Crystal	Case	Method	Remark	Log10 of the reaction probability per collision (400 °C)
O-terminated TiN(111) with 1 ML O on the sites of the next N layer and H on 1/3 of the O atoms	reaction O-H* + MoO2Cl2 → O-MoO2Cl* + HCl at a full inhibitor layer of trimethoxy(propyl)silane (bound by Si(nPr)(OMe)3 + H* → SiC5H13O2* + CH4O; 1.8 per nm²), cell footprint 1.62 nm², gas pressure set to 10 Pa	transition-state theory on rev-vdW-DF2//r²SCAN+rVV10	not checked against measurements; from a constrained structure, not a true saddle; other bonds change too; the products lie above the transition state; with estimated vibrations	-4.6
bare molybdenum(110)	reaction [C4H10N]* + MoCl5 → Cl* + [C4H10N]MoCl4* at a full inhibitor layer of butylamine (bound by BuNH2 → C4H10N* + ½ H2; 5.9 per nm²), less one molecule per cell,, cell footprint 1.54 nm², gas pressure set to 10 Pa	transition-state theory on rev-vdW-DF2//r²SCAN+rVV10	not checked against measurements; from a constrained structure, not a true saddle; the top may be a constrained point on the way into the layer; with estimated vibrations	0.0